Hf2Os4AlSb(112) (#123) | r²SCAN | work function 4.42 eV